Calculated properties

At the TASK level, interstitial H near the Al2O3/InP(001) interface, the InP being In-terminated (9.1 Å into the InP from interface 1, the upper cation-terminated (001) face of InP against Al2O3, bonded to 1 P at charge +1, bonded to 1 In at charge -1) (remark: one site in one model; its depth differs with its charge; the same calculation in HSE06 missed its lab check) shows an effective correlation energy U_eff at charge state 0 of -0.69 eV.

According to rev-vdW-DF2, an ordered monolayer of the alkyne C8H6 (R-C≡CH → RCC* + ½ H2, R = phenyl) on clean NiAl(110) surface (3.46 molecules per nm², 2 per cell) (remark: not checked against measurements) has a monolayer formation energy per molecule from the uncoated substrate and the vapor (negative values favorable) of -1.49 eV, an area-normalized reaction energy with respect to the uncoated substrate and the vapor (negative values favorable) of -5.2 eV/nm² and a work function of the surface without the monolayer of 4.91 eV.

At the transition-state theory with Eckart tunneling on ωB97M-V//ωB97X-D3(BJ) level, the homogeneous gas reaction in which SiCl(CH2CH3)2(CH3) and Zn(C2H5)2 swap ligands to yield SiCl(CH2CH3)3 and Zn(C2H5)(CH3) (remark: not checked against measurements; a lower saddle may exist) shows a log₁₀ of the rate coefficient in cm³ molecule⁻¹ s⁻¹ at 100 °C in the high-pressure limit of -42.1, a log₁₀ of the rate coefficient in cm³ molecule⁻¹ s⁻¹ at 200 °C in the high-pressure limit of -36.8, a log₁₀ of the rate coefficient in cm³ molecule⁻¹ s⁻¹ at 300 °C in the high-pressure limit of -33.4 and a log₁₀ of the rate coefficient in cm³ molecule⁻¹ s⁻¹ at 400 °C in the high-pressure limit of -31.0.

At the ωB97X-D3(BJ) level, the vapor-phase ligand redistribution MoCl5 + Al(N(CH3)2)3 → Mo(N(CH3)2)Cl4 + Al(N(CH3)2)2Cl shows a distance between the Mo and Cl atoms of the reacting bond in the first reactant of 2.28 Å, a Mayer bond order of the reacting Mo-Cl bond in the first reactant of 1.13, a q(Mo) (Hirshfeld, reactant 1) of 0.65 e, an internuclear distance of the reacting Al–N bond in the second reactant of 1.78 Å, a Mayer bond order of the reacting Al-N bond in the second reactant of 1.11 and a charge on the aluminum centre in the second reactant by Hirshfeld partitioning of 0.58 e.

At the r2SCAN-D4/SMD//B3LYP-D4 with no outer waters level, the aqueous conversion of [TiF3(OH)(H2O)2]⁻ (octahedral, doublet) to [TiF3(OH)(H2O)]⁻ (trigonal bipyramidal, doublet) (balanced by liquid water) (remark: not checked against measurements) shows a Gibbs energy change under standard-state conditions at 25 °C of 6.4 kJ/mol.

According to DFT (r2SCAN), a Zn atom (bonded to 4 O; 3.07 Å from the defect) at an O vacancy (charge +2; the missing O was bonded to 3 In and 1 Zn; nearest metals In at 2.0 Å, Zn at 2.2 Å, In at 2.2 Å, In at 2.9 Å and Zn at 3.1 Å) in a-In–Ga–Zn–O with cation ratio In:Ga:Zn = 10:1:1 (remark: not checked against measurements; a learned potential made the glass; includes a lasting rearrangement of the glass; without the cell's charged background, about 0.2 eV higher per unit of positive charge; with the core hole its sign may differ) has a ΔEB(Zn 1s, initial state) with respect to the pristine-film Zn average of 0.36 eV and an initial-state ΔBE(Zn 1s) vs. the same atom without the defect of 0.08 eV.

According to DD-PBE0 on HSE06 geometries, substitutional N on the O site neighboring substitutional Ga on the In site in c-indium oxide (charge +3, spin 1, on the In site with 6 O at a mean 2.19 Å, about C1 symmetry, nucleus: In with 5 O at 2.08 to 2.17 Å, 2.9 Å from the atom with the most spin) (remark: the ground state is unsure; the isotropic part lacks core polarization) has an A_iso(¹¹⁵In) of -21.4 MHz and an anisotropic ¹¹⁵In hyperfine interaction constant b (A∥ = a + 2b) of 2.32 MHz.

At the binary-encounter-Bethe (BEB) theory on G0W0 levels//ωB97X-D3(BJ) level, gaseous AlCl(OH) (name: chloro(hydroxo)aluminium) (remark: not checked against measurements) shows a total electron-impact ionization cross section at 10 eV of 0.153 Å², a total electron-impact ionization cross section at 12 eV of 0.397 Å², a total electron-impact ionization cross section at 15 eV of 1.54 Å², a total electron-impact ionization cross section at 20 eV of 3.55 Å², a total electron-impact ionization cross section at 30 eV of 6.13 Å² and a total electron-impact ionization cross section at 50 eV of 8.10 Å².

At the DFT-PBEsol level, a 3-atom Mo cluster on Si(100)-(2×1), with one OH and one H on each dimer, and every OH on the same side of the row (lowest form found, including any reaction with the surface) (remark: the same calculation in r2SCAN+rVV10 missed its lab check; may include a change of the surface itself; an atom lies within the surface; includes the cost of raising sunken adatoms to the surface; it reacts with the surface, and a lower structure may well be missing) shows a cluster binding energy per atom vs. separated adatoms on the surface (positive = bound) of 0.18 eV.

According to DFT (r2SCAN), an O atom (bonded to 3 In; 2.83 Å from the defect) at an O vacancy (charge +2; the missing O was bonded to 1 In and 2 Ga; nearest metals In at 2.2 Å, Ga at 2.4 Å, Ga at 2.8 Å, In at 2.9 Å and In at 3.4 Å) in amorphous ternary oxide containing indium and gallium in a mole ratio of 1 to 1 (remark: not checked against measurements; a learned potential made the glass; includes a lasting rearrangement of the glass; without the cell's charged background, about 0.2 eV higher per unit of positive charge; with the core hole its sign may differ) has a ΔEB(O 1s, initial state) with respect to the pristine-film O average of -0.14 eV and an initial-state ΔBE(O 1s) vs. the same atom without the defect of 0.29 eV.

According to PBEsol on r2SCAN geometries, Os diffusing by the vacancy mechanism in titanium monosilicide (TiSi) [#62] (on Ti's site, paired with a vacancy of Ti, axes b < c < a) (remark: not checked against measurements; activation energies built on it missed their lab check) has a migration barrier Em (∥ [010]) of 3.31 eV, an upper bound on the 3D migration barrier of 3.80 eV and a highest saddle-point energy for solute jumps, relative to the most stable solute–vacancy pair of 2.93 eV.

At the r2SCAN+rVV10 level, an individual titanium atom adsorbed on the (110) surface of tantalum under an equibiaxial compressive strain of 3% (remark: functionals disagree on its spin) shows a d_min(adatom–Ta) at the lowest-energy adsorption site of 2.65 Å, a vertical distance above the outermost atom of the clean surface, at the minimum-energy site of 2.02 Å, a Bader charge q in the most favorable site of 0.58 e and an unsigned Hirshfeld spin moment of the adatom in its ground-state adsorption site of 1.66 μB.

At the r2SCAN with semicore states level, a Zn atom (bonded to 4 O at 1.97 to 2.08 Å) in amorphous ternary oxide containing indium and zinc in a mole ratio of 5 to 1 (defect-free, quenched sample 4) (remark: such values missed their lab check; a learned potential made the glass) shows a ⁶⁷Zn NMR quadrupolar coupling parameter C_Q of -19.3 MHz.

According to DFT (LDA), a single HfOCl2 sheet adopting the NbOI2 crystal structure (relaxed from a polar start) (remark: not checked against measurements; it has no polar well) has a valence band edge Ev relative to the vacuum above the top surface of -7.042 eV and a CBM energy referenced to the top-surface vacuum level of -4.807 eV.

At the RPBE on rescaled r2SCAN geometries (VASP) level, Ir_Au at the (111) CTB in gold (Au) [#225] (remark: not checked against measurements) shows a segregation energy at the site closest to the fault plane (negative = bound) of 0.055 eV and a minimum segregation energy among sites near the fault, negative if attractive of 0.038 eV.

At the rev-vdW-DF2//r2SCAN+rVV10 level, the reaction HF(g) → HF(surface, split or whole) on bare TiO2-terminated tetragonal SrTiO3(001) after adsorption of 7.4 HF per nm² (1.21 nm² cell) (remark: not checked against measurements; a rebuilt layer, which a real surface needn't reach) shows a coverage-averaged reaction energy, 0 → this coverage of -1.65 eV and a mean energy of reaction for raising the coverage from 5.0 per nm² to this value of -1.37 eV.

At the rev-vdW-DF2 level, an ordered monolayer of the sulfonic acid C8H18O3S (R-SO3H → RSO3* + ½ H2, R = octyl) on bare RuAl(110) (remark: not checked against measurements; r2SCAN+rVV10's magnetism here may be an artefact; a small difference, which magnifies errors) shows a ΔE_rxn per additional molecule for a coverage change from 3.19 to 3.99 nm⁻² (exothermic if negative) of -2.5 eV.

According to HSE06 on r2SCAN+rVV10 geometries, cubic zinc-blende AlN with 8.33% of the cations substituted by Sr and 8.33% by Ge (stress-free, one quasi-random Al40Sr4Ge4N48 cell) (remark: not checked against measurements) has a valence-band maximum relative to that of the wurtzite phase, aligned at the anions of 0.18 eV and a conduction band minimum relative to that of the wurtzite phase, anion-aligned of -0.10 eV.

At the rev-vdW-DF2 level, the reaction Zr(CH3CH(CH2)CH3)F3* → ZrF3* + CH3CH(CH2)CH3* on Al-terminated D023-ZrAl3(110) (remark: this method puts whole depositions too far uphill) shows a surface reaction energy ΔE, each adsorbate in its own cell of 0.52 eV.

At the DFT-PBEsol level, Be-doped wurtzite ZnO with Be on 8.33% of cation sites ((0001) film at +2% biaxial strain, one quasi-random Zn44Be4O48 cell, uniform polarization reversal through the layered hexagonal structure) (remark: not checked against measurements) shows a polarization switching barrier of 165.8 meV per formula unit, an E_reversed − E_initial (dopants fixed in place) of 0.0 meV per formula unit and a half of the polarisation reversal 2P_s along the c-axis of 80.0 μC/cm².

According to hybrid DFT (HSE06), Lu on Hf's site next to Ti on Hf's site in monoclinic HfO2 [P21/c] (charge 0, spin 1/2, about C1 symmetry, nucleus: O with 1 Ti at 2.08 Å and 2 Hf at 2.23 to 2.27 Å, with the most spin) has an isotropic ¹⁷O hyperfine constant A_iso of -48.9 MHz, an anisotropic ¹⁷O hyperfine coupling constant b (A∥ = a + 2b) of -122 MHz, a ¹⁷O nuclear quadrupole coupling e²Qq/h of -13.8 MHz, an EFG asymmetry parameter η of 0.25, an atomic spin population (Voronoi partitioning) of 0.826 electrons and a l = 0 projected spin population in the atom's PAW sphere of 0.012 electrons.

According to PBEsol ΔSCF on r2SCAN geometries, substitutional Li on the Mg site neighboring substitutional Ga on the Mg site in rock-salt magnesium oxide (charge 0, atom: Ga with 6 O at 1.99 to 2.08 Å, part of the defect) (remark: such values missed their lab check, which had only other elements) has a Ga 2p XPS chemical shift vs. Ga on the Mg site (q = +1) of -0.43 eV.

According to rev-vdW-DF2, an ordered monolayer of the carboxylic acid C13H26O2 (R-COOH → RCOO* + H*, R = dodecyl, H* on a surface anion) on clean h-La2O3(0001) surface (4.99 molecules per nm², 2 per cell) (remark: not checked against measurements; includes a rearrangement of the surface) has a monolayer formation energy per molecule from the uncoated substrate and the vapor (negative values favorable) of -2.45 eV and an area-normalized reaction energy with respect to the uncoated substrate and the vapor (negative values favorable) of -12.2 eV/nm².

At the PBEsol on r2SCAN geometries level, substitutional Nb on the Al site in purple plague (AuAl2) [#225] (rich limits set by the pure elements or spontaneous vacancies, ignoring other compounds) (remark: not checked against measurements) shows a defect formation energy of dissolved Nb, Au-rich chemical potentials, bulk Nb reference of 1.13 eV and a defect formation energy of dissolved Nb, Al-rich chemical potentials, bulk Nb reference of 1.81 eV.